- VAlS4 [No. 23]: r2SCAN+rVV10 cell volume per atom 24.4 A^3/atom
- HgMg2As2 [No. 73]: r2SCAN+rVV10 cell volume per atom 24.2 A^3/atom